Simulation summary

According to r2SCAN+rVV10, In2Bi2Te5 (space group No. 164) has a volume of 32.7 Å³/atom.